Computed values

We ran r2SCAN+rVV10 on ZrTeO₄ in P2₁/c, #14 and found that its net magnetization is 0.00 μB per atom.

When Pb₂LaO₃I in Pmma, #51 is calculated with r2SCAN+rVV10, the mass density is 7.85 g/cc, the decomposition energy ΔE_d (compound minus competing phases) is 18 meV per atom and the atomization energy per atom is 4.98 eV/atom.

When Li₅TeI₃ in P3̄m1, #164 is calculated with HSE, the theoretical minimum vertical gap between the valence and conduction bands is 3.86 eV.

We ran GGA-PBE on CsLa₂Pa₂As₅ in R3̄m, #166 and found that its net magnetization is 0.00 μB per atom.

We ran r²SCAN on ScMg₃ in P4/nmm, #129 and found that its V/N is 23.0 Å³ per atom.

When KTlO in C2/m, #12 is calculated with HSE, the theoretical band gap is 1.84 eV.

We ran r2SCAN+rVV10 on the (001) surface plane of CsAcBe₄N₄ in P4/nbm, #125 and found that its ionization potential is 1.22 eV.

When Nb₄VSn₂Ge in I4/mcm, #140 is calculated with r²SCAN, the V/N is 17.8 Å³ per atom.